At the B3LYP-D4/C-PCM with no outer waters level, aqueous [Sn(OH)5(H2O)]⁻ (octahedral, singlet) shows a shortest Sn–OH bond length of 2.050 Å, a length of the longest tin–hydroxide bond of 2.063 Å and a r(Sn–O_water) of 2.409 Å.